DFT results

[r2SCAN meta-GGA] Hf2Mn3Ge(11-20) surface [#194]: surface energy = 1.86 J/m²